Au₂PuLi₂Sb₂ in R-3m by r²SCAN => dNN(Au–Sb) 2.76 Å, dNN(Li–Au) 2.76 Å, dNN(Pu–Sb) 3.19 Å
LaGa2Al in Cmcm by r²SCAN => dNN(Ga–Al) 2.72 Å, dNN(La–Ga) 3.17 Å
In₈Cu₄Ca in I4/mmm by r²SCAN => dNN(Cu–In) 2.80 Å, dNN(Ca–In) 3.25 Å
In₉Pd₄Ca₁₁ in Cmmm by r²SCAN => dNN(Ca–Pd) 2.91 Å, dNN(Pd–In) 3.00 Å, shortest In–In distance 3.03 Å, dNN(Ca–In) 3.24 Å
BaPoS3 in Pnma by r²SCAN+rVV10 => dNN(Po–S) 2.51 Å, dNN(Ba–S) 3.22 Å
Rb3TeSe in P-6 by r²SCAN+rVV10 => shortest Se–Se distance 2.41 Å, dNN(Rb–Se) 3.40 Å, dNN(Rb–Te) 3.66 Å
Pt2RhGe in P4/mmm by r²SCAN => shortest Pt–Pt distance 2.72 Å, dNN(Rh–Ge) 2.72 Å
Sr2Cu3InSn4 in P-4m2 by r²SCAN => dNN(Cu–Sn) 2.58 Å, dNN(In–Sn) 2.83 Å, dNN(Sr–Sn) 3.43 Å
AgFr₅Cl₄ in I4/mmm by r²SCAN+rVV10 => dNN(Fr–Cl) 3.51 Å, dNN(Fr–Ag) 3.57 Å
Ni₂Co₇Zr₃ in R-3m by r²SCAN => shortest Co–Co distance 2.37 Å, dNN(Co–Ni) 2.43 Å, dNN(Zr–Co) 2.73 Å, dNN(Zr–Ni) 2.73 Å
PmCsSiO₄ in P2₁/m by r²SCAN => dNN(Si–O) 1.62 Å, dNN(Pm–O) 2.35 Å, dNN(Cs–O) 3.04 Å
TlFr₂AsCl₆ in Fm-3m by r²SCAN+rVV10 => dNN(As–Cl) 2.49 Å, dNN(Tl–Cl) 2.96 Å, dNN(Fr–Cl) 3.87 Å
KFeCrF6 in C2/c by r²SCAN+U => dNN(Cr–F) 1.91 Å, dNN(Fe–F) 2.07 Å, dNN(K–F) 2.65 Å
C₄H₆O₃ in P2₁/c by r²SCAN+rVV10 => dNN(H–O) 0.98 Å, dNN(C–H) 1.08 Å, dNN(C–O) 1.23 Å
Sn₂SrBaSb in Imm2 by r²SCAN+rVV10 => dNN(Sn–Sb) 2.81 Å, shortest Sn–Sn distance 2.87 Å, dNN(Sr–Sb) 3.34 Å, dNN(Ba–Sb) 3.64 Å
Zn₄CuY in Pmma by r²SCAN => dNN(Cu–Zn) 2.33 Å, dNN(Y–Cu) 2.78 Å